Simulation summary

r2SCAN predicts that a neutral In vacancy (site 1 of 5) in In5AlAs6 (space group C2) (36-atom cell, from the pure elements) has an E_f of 3.93 eV.

SevenNet-l3i5 (machine-learned potential) gives the neutral point defect V_Ag (site 3 of 5) in PdAu3Ag5Sn3 (space group P3m1) (pure-element reservoirs, 48-atom supercell) an E_f of 1.05 eV.